## Si(100)-(2×1) with two H atoms per dimer, one at each end, S atom (in ClOS; bonded to O and Cl) of reacted SOCl2 (split into ClOS (on Si) and Cl (on Si)), surface coverage 0.85 nm⁻²
r2SCAN+rVV10 results
remark: other products may be lower
bond length S-O: 1.63 Å
bond length S-Cl: 2.05 Å
height above the adsorbate-free surface's top heavy atom: 2.5 Å

## gaseous sulfuryl chloride (SO2Cl2), S atom (bonded to 2 O and 2 Cl), isolated molecular species
r2SCAN+rVV10 results
bond length S-O: 1.42 Å
bond length S-Cl: 2.03 Å